DFT results

formula & case & functional & remark & result \\
\hline
bare α-Al2O3(0001) & ordered monolayer of the phosphonic acid C10H6F17O3P (R-PO(OH)2 → RPO3H* + H*, R = 1H,1H,2H,2H-perfluorodecyl, H* on a surface anion), 2.04 molecules per nm², 2 per cell & optB88-vdW on rev-vdW-DF2 geometries & this kind of calculation missed its lab check; such changes were mostly too negative; protons moved, so the layer isn't quite the equation's product; includes a rearrangement of the surface & change in work function on coating (the step in the vacuum level, with no band bending) 0.20 eV \\
adsorbate-free W(110) surface & ordered monolayer of the phosphonic acid C6H6F9O3P (R-PO(OH)2 → RPO3H* + ½ H2, R = 1H,1H,2H,2H-perfluorohexyl), 3.54 molecules per nm², 1 per cell & r2SCAN+rVV10 on rev-vdW-DF2 geometries & this kind of calculation missed its lab check; such changes were mostly too negative & change in work function on coating -1.16 eV \\
adsorbate-free Mo(110) surface & ordered monolayer of the amine C6H7N (R-NH2 → RNH2*, R = phenyl), 4.77 molecules per nm², 2 per cell & r2SCAN+rVV10 on rev-vdW-DF2 geometries & this kind of calculation missed its lab check; such changes were mostly too negative & change in work function on coating -2.33 eV \\
α-quartz SiO2(0001) with 9.7 geminal silanols per nm² & ordered monolayer of the aminosilane C16H21NSi (O-H* + R-SiMe2(NMe2) → O-SiMe2R* + HNMe2, R = biphenyl-4-yl), 2.44 molecules per nm², 2 per cell & rev-vdW-DF2 & this kind of calculation missed its lab check; such changes were mostly too negative; includes a rearrangement of the surface & change in work function on coating (the step in the vacuum level, with no band bending) -0.47 eV \\